Simulation summary

WC gives rhombohedral CdHfF₆ (R3̄, rhombohedral) a theoretical band gap of 5.88 eV.